Computed values

crystal & symmetry & case & method & remark & result \\
\hline
gas-phase dissociation MoCl3(OMe) → MoCl2(OMe) + Cl & - & - & PBE0-D3(BJ)//ωB97X-D3(BJ) & not checked against measurements & ΔE_diss(0 K) 3.39 eV \\
amorphous In-Ga-Zn-O (In:Ga:Zn = 2:1:1) & - & O atom (bonded to 3 In; 3.49 Å from the defect) at interstitial H (charge +1; as a hydroxyl; nearest metals Ga at 2.3 Å, Zn at 2.5 Å, In at 2.7 Å, Ga at 2.7 Å and Zn at 2.8 Å) & LAK on r2SCAN geometries & such values missed their lab check; a learned potential made the glass & ¹⁷O quadrupolar coupling constant C_Q 4.46 MHz \\
monoclinic HfO2 & - & interstitial Li, charge +1, no free-carrier scattering, 1e20 defects/cm³, averaged over directions & HSE06 (partly with r2SCAN force constants) + T-matrix and Boltzmann transport & the same calculation in r2SCAN missed its lab check on dopants that give free carriers; the defect's scattering is probably a little low; the host's anharmonic force constants fit less well than usual; rough, as an atom is too loosely held to be harmonic & lattice contribution to thermal conductivity at 300 K including boundary scattering with Lb = 20 nm 4.96 W/(m·K); lattice contribution to thermal conductivity at 300 K including boundary scattering with Lb = 100 nm 7.59 W/(m·K); lattice contribution to thermal conductivity at 300 K including boundary scattering with Lb = 1000 nm 10.5 W/(m·K) \\
initially bare bixbyite In2O3(111), after replacing 0.6 O per nm² by S & - & reaction O(surface) + 1/2 S2(g) → S(surface) + 1/2 O2(g), 1.78 nm² cell & RPBE//r2SCAN+rVV10 & not checked against measurements & average reaction energy from zero to this coverage 0.48 eV \\
gas-phase dissociation In(MeCp)Me2⁺ → In(MeCp)Me⁺ + CH3 & - & - & ωB97M-V//ωB97X-D3(BJ) & not checked against measurements & dissociation energy at 0 K 1.10 eV \\
amorphous In-Ga-Zn-O (In:Ga:Zn = 2:2:1) & - & O atom (bonded to 2 In and 1 Ga; 3.03 Å from the defect) at interstitial H (charge -1; as a hydroxyl; nearest metals Ga at 2.3 Å, Ga at 2.8 Å, In at 2.9 Å, Zn at 2.9 Å and In at 3.3 Å) & LAK on r2SCAN geometries & such values missed their lab check; a learned potential made the glass; metals trap two of the electrons, and in HSE06 such forms are almost never as stable as charge +1; includes a lasting rearrangement of the glass & ¹⁷O quadrupolar coupling constant C_Q 5.39 MHz \\
gaseous Si(nPr)(OMe) & - & name: methoxo(propyl)silicon & binary-encounter-Bethe (BEB) theory on Hartree-Fock orbitals with an ωB97M-V threshold & not checked against measurements & maximum total electron ionization cross section σ_max 15.8 Å²; electron ionization (EI) cross-section peak energy 73 eV \\
3C-SiC & F-43m & Pb-on-Si substitution, with the pure elements as reservoirs & HSE06 & not checked against measurements & formation energy with the Fermi level at midgap 4.92 eV; favored charge state for the Fermi level at the gap center 0.00 e; defect formation energy at the valence band maximum (q = 0) 4.92 eV \\
CaF2 & Fm-3m & fluorite-type structure, in shear on (001) along [110], other stresses relaxed & r2SCAN & past the first instability in r2SCAN & min. phonon freq. (21% shear strain, small-supercell q-points, excl. Γ acoustic modes, imaginary if < 0) -2.16 THz; min. phonon freq. (24.5% shear strain, small-supercell q-points, excl. Γ acoustic modes, imaginary if < 0) -2.95 THz \\
amorphous InGaZnO4 (cooled at 270 K/ps) & - & O atom (bonded to 2 In and 1 Zn; to 2 In and 2 Zn without the defect; 3.41 Å from the defect) at an O vacancy holding two H (charge +2; as one H on metal and a hydroxyl; the missing O was bonded to 1 In, 1 Ga and 2 Zn; nearest metals Ga at 1.8 Å, Zn at 2.1 Å, In at 2.3 Å, Zn at 2.5 Å and Zn at 3.3 Å) & r2SCAN & not checked against measurements; a learned potential made the glass; without the cell's charged background, about 0.2 eV higher per unit of positive charge; with the core hole its sign may differ & initial-state O 1s binding energy relative to the average for oxygen in the defect-free film -0.55 eV; initial-state oxygen 1s core-electron binding energy minus that of the same atom without the defect 0.04 eV \\
isolated system of one neutral helium atom and one neutral zirconium atom & - & lowest electronic state found, spin-unrestricted & scalar-relativistic LDA & unlike r2SCAN's & excess of α over β electrons at an interatomic distance of 1.3 Å 2; excess of α over β electrons at an interatomic distance of 1.4 Å 2; excess of α over β electrons at an interatomic distance of 1.5 Å 2; excess of α over β electrons at an interatomic distance of 1.6 Å 2 \\
diamond cubic Si & Fd-3m & Cu on Si's site, charge +1, spin 1, about C3v symmetry, nucleus: Si with 4 Si at 2.36 Å, 7.7 Å from the atom with the most spin, mean of 6 alike & DD-PBE0 on HSE06 geometries & the ground state is unsure & spin density integrated over the atom's Voronoi cell 0.013 electrons \\
clean Cu(111) surface & - & reaction HfCp(NMe2)3 → C11H22HfN3* + H* (by C-H scission; HfCp(NMe2)3 = (cyclopentadienyl)tris(dimethylamido)hafnium) at a full inhibitor layer of acetylacetone (enol) (bound by Hacac → C5H7O2* + ½ H2; 2.7 per nm²), 1.48 nm² cell & r2SCAN+rVV10 & not checked against measurements; the inhibitors move aside, over an unknown barrier & saddle-point energy relative to the isolated reactants 0.72 eV; Ea from the adsorbed state 1.43 eV; increase in TS energy caused by the inhibitor, relative to the uninhibited surface, each at its best site 1.36 eV \\
amorphous Si3N4 with 4.3 F and 4.3 NH per nm² & - & etch step (*N)2SiF2 + H2O(g) → (*N)SiF2(OH) + *NH (H2O breaking the Si-N back bond; once the site has reacted with 1 HF), at a site where one Si atom starts bonded to F at 1.58, F at 1.58, N at 1.73, N at 1.74 Å, 1.16 nm² cell & ωB97M-V//r2SCAN+rVV10 & r2SCAN+rVV10 missed its lab check on barriers; its edge-sharing tetrahedra may be unusually reactive; one patch of a glass that a learned potential made; one site of one small amorphous model; the surface is metastable, as it has a lower form & intrinsic activation energy (relative to the adsorbed reactant) 1.61 eV; ΔETS (relative to the separated reactants) 1.09 eV; reverse activation barrier, Ea,rev 1.80 eV \\
amorphous Al2O3 with 7.2 OH/nm² & - & C6H6 adsorbed, 1.11 nm² cell & r2SCAN+rVV10 & includes a surface proton's move; one patch of a glass that a learned potential made; the slab has a lower form & minimum C(molecule)–H(surface) distance 2.28 Å; sum of the Bader net atomic charges over the adsorbed molecule 0.03 e \\
acac adsorbed on Si-terminated CoSi2(111) & - & acac: acetylacetonate & rev-vdW-DF2 & - & net QTAIM charge on the adsorbate -1.02 e; ΔΦ upon adsorption (1 adsorbate per 1.12 nm²) -1.29 eV; top harmonic vibrational frequency of the adsorbed species 3108 cm^-1 \\
rutile SnO2 & P42/mnm & vacancy on O's site, neutral, averaged over directions & r2SCAN + T-matrix and Boltzmann transport & this method missed its lab check; a lower structure may have been missed; this charge state may not be the stable one & lattice heat conductivity for 1 × 10¹⁷ defects per cubic centimetre at 300 K 47.1 W/(m·K); κ_lat(300 K) at a defect concentration of 1×10¹⁸ cm⁻³ 46.6 W/(m·K); κL at 300 K with 1 × 10¹⁹ defects/cm³ 42.6 W/(m·K); lattice contribution to the thermal conductivity at 300 K with 1 × 10²⁰ defects per cm³ 28.4 W/(m·K); lattice thermal conductivity at 300 K for a defect concentration of 1 × 10²¹ cm⁻³ 11.4 W/(m·K) \\
aqueous half-reaction [Mn(OH)4(H2O)2]⁻ + H⁺ + e⁻ ⇌ [Mn(OH)3(H2O)2]⁻ + H2O & - & - & r2SCAN-D4/SMD//B3LYP-D4 with 12 explicit outer waters & the method's mean absolute error on like measurements is 0.30 V & standard reduction potential vs. SHE -0.06 V \\
wurtzite AlN & P63mc & C on N's site next to a vacancy of N, charge -1, spin 1/2, about Cs symmetry, nucleus: N with 4 Al at 1.86 to 1.91 Å, 1.9 Å from the atom with the most spin, mean of 2 alike & r2SCAN on HSE06 geometries & in a test radical the isotropic part was over 25% off the all-electron value & ¹⁴N isotropic hyperfine coupling constant 15.8 MHz; ¹⁴N anisotropic hyperfine constant b (A∥ = a + 2b) 1.52 MHz \\
RhSi & Pnma & free-standing (001) nanofilm (thickness 0.64 nm), 8 atomic layers, both faces Si-terminated and cut 0.93 Å above the next Rh layer, 300 K, current along [010] & PBEsol on rescaled r2SCAN geometries & not checked against measurements & Sharvin conductance per width GSh/W at a Fermi-level offset of -0.2 eV 6.32 G₀/nm; Sharvin conductance per width GSh/W at a Fermi-level offset of -0.1 eV 6.03 G₀/nm; Sharvin conductance per width GSh/W at a Fermi-level offset of +0.1 eV 3.99 G₀/nm; Sharvin conductance per width GSh/W at a Fermi-level offset of +0.2 eV 5.52 G₀/nm \\
gas-phase dissociative ionization e⁻ + EtCHO → C2H5⁺ + HCO + 2 e⁻ & - & parent molecule: propanal & PBE0-D3(BJ)//ωB97X-D3(BJ) & - & thermochemical onset at 0 K 11.64 eV \\
Mo(110), with half a layer of O in threefold hollows (2×1) & - & O atom (bonded to N, and to Mo of the surface) of intact adsorbed NO, coverage 0.89 per nm² & r2SCAN on r2SCAN+rVV10 geometries & a bond of the surface opens & net Bader charge of the oxygen atom in the ground state -0.60 e; Bader charge of O with the core hole (hole charge included) -0.44 e; increase in the adsorbate's Bader electron population with the core hole (an overestimate of the charge transfer) 0.78 \\
amorphous SiO2 surface with Si-CH3 species at an areal density of 4.1 nm⁻² & - & F atom (bonded to Si of the surface) of reacted BF3 (split into CH3BF2 (with CH3 from the slab, with no bond to the surface) and F (on Si)), coverage 0.69 per nm² & r2SCAN ΔSCF on r2SCAN+rVV10 geometries & not checked against measurements; one small patch, and a learned potential made the glass; other products may be lower & ΔEB(F 1s) relative to B-bonded F in BF3 gas -3.11 eV; initial-state contribution to the F 1s core-level shift relative to F bonded to B in gas-phase BF3 -1.37 eV; core-hole screening part of the F 1s CLS relative to F bonded to B in an isolated BF3 molecule -1.74 eV \\
C & Fd-3m & Pt on C's site, charge +1, 1 unpaired electron, no free-carrier scattering, 1e20 defects/cm³ & r2SCAN + T-matrix and Boltzmann transport & this method missed its lab check on dopants that give free carriers; leaves out scattering by the defect's spin or reorientation; rough, as its electronic state depends on the k-points; the force constants are rough & lattice contribution to thermal conductivity at 300 K including boundary scattering with Lb = 20 nm 60.3 W/(m·K); lattice contribution to thermal conductivity at 300 K including boundary scattering with Lb = 100 nm 152 W/(m·K); lattice contribution to thermal conductivity at 300 K including boundary scattering with Lb = 1000 nm 256 W/(m·K) \\
B-Nb2O5 & C2/c & interstitial P & r2SCAN with HSE06 band edges & a lower state may be missing; an unsure finite-size correction & zero-phonon line for hole capture in charge state +4 3.13 eV; lattice relaxation energy for hole capture by the +4 charge state 0.97 eV; mean phonon energy Eph for capture of a hole by the +4 charge state 78 meV; lower limit of the Huang-Rhys parameter for hole capture at q = +4 12.4; classical activation barrier to radiationless hole capture at a centre of charge +4 1.21 eV; emission FWHM at 300 K for hole capture in charge state +4 0.68 eV \\
otherwise clean Si(001)-2×1 & - & reaction Cl* + H* → HCl(g) (recombinative desorption) at the two atoms of one dimer (Ge-Cl and Ge-H), 2.36 nm² cell & transition-state theory on HSE06-D3(BJ)//r2SCAN+rVV10 & r2SCAN+rVV10 missed its lab check on barriers; the products lie above the transition state & log10[k(400 °C)/s⁻¹] 1.1; log10[k(600 °C)/s⁻¹] 3.9; log10[k(800 °C)/s⁻¹] 5.6; log10[k(1000 °C)/s⁻¹] 6.8 \\
Mg-doped rocksalt ZnO with 16.7% of the cation sites substituted & - & stress-free, one quasi-random Zn40Mg8O48 cell & r2SCAN+rVV10 & - & effective coordination number of Zn 6.0; mean Zn bond length 2.126 Å; effective coordination number of Mg 6.0; mean Mg bond length 2.104 Å; effective coordination number of O 6.0; mean O bond length 2.122 Å \\
Cu2O(100) with 5.6 bridging OH per nm² (a model of copper's native oxide) & - & reaction C4H9S* + H2 → BuSH + H* at a full inhibitor layer of butanethiol (bound by BuSH + OH* → C4H9S* + H2O; 5.6 per nm²), 1.43 nm² cell, gas at 10 Pa & transition-state theory on rev-vdW-DF2//r2SCAN+rVV10 & r2SCAN+rVV10 missed its lab check on layers' densities and losses; a higher saddle may lie on the way & common logarithm of the net per-site reaction rate in s⁻¹ at 150 °C, competition from other reactions ignored -17.3; common logarithm of the net per-site reaction rate in s⁻¹ at 250 °C, competition from other reactions ignored -13.4; common logarithm of the net per-site reaction rate in s⁻¹ at 350 °C, competition from other reactions ignored -10.7; common logarithm of the net per-site reaction rate in s⁻¹ at 450 °C, competition from other reactions ignored -8.8 \\
Cu atom inserted into amorphous TaB2 & - & relaxed from the largest voids, mean over sites & r2SCAN & this method missed its lab check; a learned potential made the glass; other atoms move most in some hops; single hops understate the barrier to diffusion & lowest single-hop migration barrier 1.78 eV; dissolution energy at the saddle point of the lowest-barrier hop, relative to bulk Cu 2.41 eV \\
the gas-phase dissociation AsO2F⁺ → AsO2⁺ + F & - & - & ωB97M-V//ωB97X-D3(BJ) & not checked against measurements & dissociation energy at 0 K 2.06 eV \\
Fd-3m germanium host with arsenic impurities at 3.12% occupancy of the Ge site (1.4×10²¹ cm⁻³) & - & periodic array of neutral dopants, at the undoped r2SCAN lattice, no spin-orbit coupling, conduction band edge taken at L & r2SCAN & not checked against measurements & CBM-referenced Gamma-valley energy of the dopant-free host -0.062 eV; Γ-valley energy relative to the conduction band edge (doped minus undoped) -0.112 eV; energy above the CBM of the electron valley 0.81 of the way from the zone center to X, without doping 0.346 eV; doping-induced shift of the conduction band valley at 0.81 of the way from Γ to X relative to the band edge 0.018 eV \\
Ca2Pd3Ge & R-3m & - & RPBE & not checked against measurements & Sharvin conductance per unit area through the (0001) plane 0.453 ×10¹⁵ S/m²; Sharvin conductance per unit area through the (10-10) plane 0.298 ×10¹⁵ S/m²; Sharvin conductance per unit area through the (11-20) plane 0.301 ×10¹⁵ S/m²; Sharvin conductance per unit area through the (10-11) plane 0.317 ×10¹⁵ S/m²; average Sharvin conductance per unit area over all plane orientations 0.361 ×10¹⁵ S/m² \\